Simulation summary

| Crystal | Space group | Case | Theory | Remark | Result |
|---|---|---|---|---|---|
| bare Cu(100) surface | - | ordered monolayer of the phosphonic acid C11H23O3P (R-PO(OH)2 → RPO3H* + ½ H2, R = undec-10-enyl), 5.26 molecules per nm², 2 per cell | rev-vdW-DF2 | this kind of calculation missed its lab check; such tilts were far too large; a proton has passed between the heads, so the equation gives their average form | mean tilt of the tails from the surface normal 24.5 degrees |
| non-crystalline In-Ga oxide of metal composition In:Ga = 1:2 | - | O atom (bonded to 1 In and 2 Ga; 2.86 Å from the defect) at interstitial H (charge -1; as a hydroxyl; nearest metals Ga at 2.4 Å, Ga at 2.5 Å, Ga at 2.8 Å, In at 2.9 Å and In at 3.2 Å) | r²SCAN | such values missed their lab check; a learned potential made the glass; metals trap two of the electrons, and in HSE06 such forms are almost never as stable as charge +1; includes a lasting rearrangement of the glass | quadrupole coupling C_Q of ¹⁷O 5.42 MHz; field-gradient asymmetry η 0.34 |
| argutite (GeO2) | - | Co incorporated on the Ge sublattice (Co(Ge)), charge 0, spin 1/2, about D2h symmetry, nucleus: O with 3 Ge at 1.87 to 1.94 Å, 4.3 Å from the atom with the most spin, mean of 2 alike | DD-PBE0 on HSE06 geometries | - | isotropic ¹⁷O hyperfine coupling a 0.46 MHz; axial ¹⁷O hyperfine coupling b (A∥ = a + 2b) 0.75 MHz; quadrupole coupling eQVzz/h of ¹⁷O 8.24 MHz; net spin on the atom (in its Voronoi cell) -0.004 electrons |
| reaction HfCp(NH)Cl* → HfCpCl* + NH* on Hf/N-terminated HfN(100) | - | - | harmonic transition-state theory on r²SCAN+rVV10//rev-vdW-DF2 | the same calculation in rev-vdW-DF2 missed its lab check on barriers | log10 of the forward rate constant in s⁻¹ (200 °C) -9.2; log10 of the forward rate constant in s⁻¹ (300 °C) -5.2; log10 of the forward rate constant in s⁻¹ (400 °C) -2.5; log10 of the backward rate constant in s⁻¹ (300 °C, per site at unit coverages) 7.3 |
| elementary step HCOOH* ⟶ COOH* + H* on a Ru(10-15) surface precovered with trimethylenemethane, C(CH2)3, at 2.2 nm⁻² | - | 1.35 nm² cell, tmm: trimethylenemethane | optB88-vdW//rev-vdW-DF2 | the same calculation in rev-vdW-DF2 missed its lab check on clean surfaces' barriers; the layer rearranges into a lower form than its reference; an adsorbed state may be short-lived; the layer has a lower arrangement that the search missed; the barrier may be too high, as the path starts above the reactants' lowest state; counts from the reactant's rearranged layer; the top may be too high, as its layer is in a higher form than the reactant's; the search may have missed a lower arrangement of the layer | activation barrier from the adsorbed reactant 0.61 eV |
| bare wurtzite ZnO(10-10) | - | F atom (in F5Mo; bonded to Mo, and to Zn of the surface; F-Mo 2.09 Å, F-surface Zn 1.94 Å) of reacted MoF6 (split into F5MoO (with O from the slab, on Zn) and F (on Zn)), coverage 0.75 per nm² | r²SCAN+rVV10 | other products may be lower | height above the adsorbate-free surface's top heavy atom 1.7 Å |
| amorphous In-Zn oxide (In:Zn = 1:5) | - | In atom (bonded to 5 O at 2.10 to 2.19 Å), defect-free, quenched sample 4 | LAK on r²SCAN geometries | such values missed their lab check, which had only other elements; a learned potential made the glass | quadrupole coupling C_Q of ¹¹⁵In 125 MHz |
| beta-Ga2O3 | C2/m | O vacancy adjacent to S incorporated on the O sublattice (V(O)–S(O)), in its lowest form at each charge | DD-r²SCAN | not checked against measurements | lowest principal value of the elastic dipole (positive if it expands the crystal) (charge +2, Fermi level at the valence band top) 12.0 eV; middle principal value of the elastic dipole (positive if it expands the crystal) (charge +2, Fermi level at the valence band top) 19.8 eV; highest principal value of the elastic dipole (positive if it expands the crystal) (charge +2, Fermi level at the valence band top) 28.3 eV |
| cubic BN | F-43m | N vacancy adjacent to Be incorporated on the B sublattice (V(N)–Be(B)), charge +2, atom: B with 3 N at 1.46 to 1.47 Å, 1.9 Å from the defect | r²SCAN | - | Bader charge of B (ground state) 2.18 e; change in the Bader charge of B (from the perfect crystal) -0.01 e |
| In-Ga-Zn oxide (amorphous, 1:2:1 metal atomic ratio) | - | O atom (bonded to 1 In and 2 Ga at 1.81 to 2.30 Å), defect-free, quenched sample 6 | LAK on r²SCAN geometries | such values missed their lab check; a learned potential made the glass | quadrupole coupling C_Q of ¹⁷O 4.79 MHz |
| clean Ge(111)-2×2 adatom surface | - | reaction In(CH3)3(g) → In(CH3)2* + CH3* (dissociative adsorption; In(CH3)2 goes to the Ge rest atom and CH3 to the Ge adatom) at an adatom and the nearest rest atom (bare Ge and bare Ge), 1.66 nm² cell | rev-vdW-DF2//r²SCAN+rVV10 | not checked against measurements | adsorption energy before reaction (negative if bound) -0.76 eV; reaction energy (from the separated reactants to the product) -1.40 eV |
| HCl-treated MoO3(010) (alpha phase, bare before treatment, 1.5 molecules adsorbed per nm²) | - | reaction HCl(g) → HCl(surface, split or whole), 1.29 nm² cell | rev-vdW-DF2//r²SCAN+rVV10 | not checked against measurements; the slab may be too thin | mean reaction energy (from zero up to this coverage) -0.18 eV; mean reaction energy (from 0.8 per nm² up to this coverage) -0.21 eV |
| Si dangling bond (backed by two O and one Si) with P in place of the Si near the interface of SiO2 on Si(111) | - | 1.4 Å into the amorphous SiO2 from interface 1 | r²SCAN | one site in one model; not checked against measurements | passivation reaction energy (negative if exothermic) exchanging atoms with black P and Si (Fermi level at mid-gap of Si) 0.64 eV |
| OH-terminated amorphous SiO2 (4.1 OH nm⁻²) | - | C atom (in C11H24N3Zr; bonded to 3 H and N; C-N 1.44 Å; one of 2 alike) of reacted ZrCp(NMe2)3 (turned into C11H24N3Zr (with H from the slab, on O)), coverage 0.69 per nm² | HSE06 ΔSCF on r²SCAN+rVV10 geometries | not checked against measurements; one small patch, and a learned potential made the glass; the surface is metastable, as it has a lower form; other products may be lower | core-level C 1s binding-energy shift (relative to C bonded to 3 H and N in gaseous ZrCp(NMe2)3) -0.40 eV |
| cubic TaN (tantalum nitride) | Fm-3m | freestanding (100) thin film (t = 1.32 nm), 6 atomic layers, 300 K, current along [001] | PBEsol on rescaled r²SCAN geometries | not checked against measurements | ballistic conductance per width (Fermi level shifted by -0.2 eV) 18.0 G₀/nm; ballistic conductance per width (Fermi level shifted by -0.1 eV) 17.0 G₀/nm; ballistic conductance per width (Fermi level shifted by +0.1 eV) 16.9 G₀/nm; ballistic conductance per width (Fermi level shifted by +0.2 eV) 16.8 G₀/nm |
| orthorhombic GeAsSe | Pnna | B interstitial (B(i)) | r²SCAN+rVV10 with HSE06 band edges | a lower state may be missing; a charge may not be stable | transition level above valence band (0/-1) 1.39 eV; transition level below conduction band (0/-1) 0.88 eV; transition level above valence band (-1/-2) 1.92 eV; transition level below conduction band (-1/-2) 0.35 eV; transition level above valence band (-2/-3) 1.99 eV; transition level below conduction band (-2/-3) 0.28 eV |
| HfO2 (amorphous, 6.7 surface F per nm²) | - | surface Hf atom (bonded to 5 O and F, and to Cl of the adsorbate; 3.3 Å below the adsorbate-free surface's top heavy atom) beside intact adsorbed AlMe2Cl, coverage 0.84 per nm² | HSE06 ΔSCF on r²SCAN+rVV10 geometries | its lab check passed, but had no case like this; one small patch, and a learned potential made the glass; the surface is metastable, as it has a lower form; its calibration, in a metal, may not carry over; less sure for a transition metal in a compound | core-level Hf 4f7/2 binding energy (from the vacuum level of the adsorbate-free surface, calibrated to one measured line) 22.74 eV |
| In atom dissolved interstitially in amorphous Ru50Ti50 | - | relaxed from the largest voids, mean over sites | r²SCAN | this method missed its lab check; a learned potential made the glass; some hops end in hardly any well; single hops understate the barrier to diffusion | barrier of the easiest single hop 1.12 eV |
| non-crystalline Ga-Zn oxide of metal composition Ga:Zn = 1:5 | - | O atom (bonded to 1 Ga and 3 Zn; 2.86 Å from the defect) at an O vacancy holding one H (charge +1; as H on metal; the missing O was bonded to 1 Ga and 2 Zn; nearest metals Zn at 1.7 Å, Zn at 1.9 Å, Ga at 2.4 Å, Zn at 2.8 Å and Zn at 2.8 Å) | r²SCAN | not checked against measurements; a learned potential made the glass; without the cell's charged background, about 0.2 eV higher per unit of positive charge; with the core hole its sign may differ | initial-state O 1s binding-energy shift (relative to its element's mean in the defect-free film) 0.58 eV; initial-state O 1s binding-energy shift (relative to the same atom without the defect) 0.01 eV |
| amorphous In-Ga oxide (In:Ga = 1:1) | - | In atom (bonded to 6 O at 2.06 to 2.49 Å), defect-free, quenched sample 7 | r²SCAN with semicore states | such values missed their lab check, which had only other elements; a learned potential made the glass | quadrupole coupling C_Q of ¹¹⁵In 373 MHz |
| In-Ga-Zn oxide (amorphous, 1:1:2 metal atomic ratio) | - | O atom (bonded to 1 In, 1 Ga and 1 Zn; 2.98 Å from the defect) at interstitial H (charge -1; as H on metal; nearest metals Ga at 1.6 Å, In at 2.2 Å, Zn at 2.6 Å, Zn at 2.7 Å and Ga at 3.6 Å) | r²SCAN | not checked against measurements; a learned potential made the glass; usually not the lowest form at this charge; includes a lasting rearrangement of the glass; without the cell's charged background, about 0.2 eV higher per unit of positive charge; with the core hole its sign may differ | initial-state O 1s binding-energy shift (relative to its element's mean in the defect-free film) 0.03 eV; initial-state O 1s binding-energy shift (relative to the same atom without the defect) 0.12 eV |
| clean Rh(111) surface | - | band of the C-C stretch of CH bonded to two C and Rh (mixed with the skeletal bend at Rh bonded to two C and 9 Rh; the lower in wavenumber of 2 such; one mode per cell) at the reacting site before the step C5H5* + H* → CpH (earlier: CpH dissociates at a bond to H), 1.0 nm² cell | PBEsol | not checked against measurements | infrared intensity (per cell, field normal to the surface) 0.8 km/mol |
| LaCl3 (10-10) surface | - | reaction La(THF)2* + 3 Cl* → La vacancy + LaCl3(THF)2(g) at a top La atom (originally bonded to 8 Cl), 1.96 nm² cell | ωB97M-V//r²SCAN+rVV10 | not checked against measurements; a state may be metastable | desorption energy of the etch product 4.88 eV |
| wurtzite AlN | P63mc | Tc incorporated on the Al sublattice (Tc(Al)), charge +2, spin 1, about C3v symmetry, nucleus: Tc with 4 N at 1.89 to 1.94 Å, part of the defect and with the most spin | r²SCAN on HSE06 geometries | not checked against measurements | quadrupole coupling eQVzz/h of ⁹⁹Tc -2.16 MHz |